Calculated properties

[RPBE//r2SCAN+rVV10] a-SiO2 surface with OH coverage of 4.1 nm⁻², etch step (*O)2SiF2 + HF(g) + iPrOH(g) → (*O)SiF3 + *OH + CH3(CH(CH3)(OH))(g) (HF breaking the Si-O back bond, with iPrOH as the proton's relay; once the site has reacted with 1 HF), Si center, neighbors before reaction F (1.57 Å), F (1.58 Å), O (1.60 Å) and O (1.61 Å), scission of the 1.61 Å bond, 1.45 nm² cell (remark: not checked against measurements; one patch of a glass that a learned potential made; one site of one small amorphous model; the surface is metastable, as it has a lower form): co-adsorption energy of both molecules before reaction (negative if bound) = -0.42 eV